V3Fe2Pt [P3m1] by DFT (r2SCAN) (remark: doubtful) -> density 9.439 g/cm³, mean distance to the nearest neighbour 2.560 Å, lattice constant a 2.756 Å, lattice constant c 12.29 Å, mean distance from the V site to its 12 nearest neighbours 2.668 Å
NiAlPb [F-43m] by DFT (r2SCAN) -> density 8.816 g/cm³, mean distance to the nearest neighbour 2.617 Å, lattice constant a 6.043 Å, mean distance from the Pb site to its 4 nearest neighbours 2.617 Å